Compound; Symmetry; Case; Functional; Remark; Result
TiMo; Cmmm; -1.6% uniaxial strain along [010]; EAM (force field); doubtful: it relaxed to a cell whose proportions differ from the given one's by over 8%; volume 16 Å³/atom
Ge2HfSiN4O2; P1; +2% uniaxial strain along [010]; GLLB-SC; -; mean electron effective mass 0.43 m_e